Calculated properties

LuScB2O6 [R-3], +1% uniaxial strain along [0001], other dimensions held
functional: PET-OMat-S (machine-learned potential)
energy relative to the unstrained structure: 0.612 meV atom⁻¹
longitudinal stress in uniaxial tension (+) or compression (−): 1.815 GPa

VCoGe [No. 194], -2.4% biaxial strain in the (0001) plane
functional: PET-OMAD-S (machine-learned potential)
energy relative to the unstrained structure: 19.23 meV atom⁻¹
average in-plane stress (tensile positive): -11.01 GPa